Simulation summary

YNi4GaAl2 [#166], (10-10) surface, slab thickness = 4.6 Å by PBEsol => surface energy γ 1.70 J/m^2
Hf3TaFe4 [#123], (110) surface, slab thickness = 6.5 Å by PBEsol => magnetic moment 0.18 μB/atom
WCo [#166] by r2SCAN+rVV10 => electronic density of states near the Fermi level (within about 0.2 eV) 0.765 states/eV per atom, ⟨vF⟩ 4.907 10⁵ m/s, spin polarization near the Fermi level -8.89 %, largest atomic spin magnetic moment 1.679 μB
Cd5ZnS5Te [#156], V_S[0] defect (site 2 of 5), 36-atom supercell by HSE06 => theoretical max. energy gap near EF 0.822 eV, theoretical E_gap (HOMO-LUMO) 0.822 eV
Hf3Ta2S2Se8 [#8] by r2SCAN+D3(BJ) => electronic density of states near the Fermi level (within about 0.4 eV) 0.287 states/eV per atom
BaMg8Al4 [#139], Ba_i[0] defect, 52-atom supercell by optB88-vdW => electronic density of states near the Fermi level (within about 0.4 eV) 0.396 states/eV per atom
IrRhGe4 [#141], (110) surface, slab thickness = 8.3 Å by HSE12+SOC (remark: doubtful: it includes the strain energy of another functional's geometry) => surface energy γ 1.19 J/m^2
IrCuAl2 [#67], Ga_Al defect (14-fold site), substituted fraction x = 1/24 by r2SCAN+SOC (remark: doubtful: it includes the strain energy of another functional's geometry) => substitution energy E_sub 0.79 eV
HfNb3CN2 [#44], (100) surface, slab thickness = 11.0 Å by LDA (remark: doubtful: it includes the strain energy of another functional's geometry) => surface energy γ 2.25 J/m^2
Nb2Co3Cu [R-3m], neutral Cu-on-Co antisite, 24-atom cell by HSE06 => electronic density of states near the Fermi level (within about 0.4 eV) 0.778 states/eV per atom
NbMoAs2 [#7] by HISS => cell volume per atom 16.3 Å³ per atom
Hf3Zr3CN3 [#1], Ta_Zr defect (next to 2 C and 4 N), substituted fraction x = 1/9 by vdW-DF-cx (remark: doubtful: it includes the strain energy of another functional's geometry) => substitution energy E_sub 1.20 eV
Mn3Co2Pt2Ni5 [#6], V_Mn[0] defect (next to 2 Co, 9 Ni and 1 Pt), 24-atom cell, chemical potentials of the pure elements by r2SCAN => formation energy E_f 2.88 eV
Nb3Cr [Fm-3m], (110) surface, 9.0 Å film by HSE06 => E_vac − EF 4.50 eV
Ra2LuMoO6 [#225], (110) surface, slab thickness = 8.9 Å by r2SCAN => surface energy γ 1.31 J/m^2
ZrIrRhIn [#119], Co_Ir defect, substituted fraction x = 1/8 by HSE06 => substitution energy E_sub 1.78 eV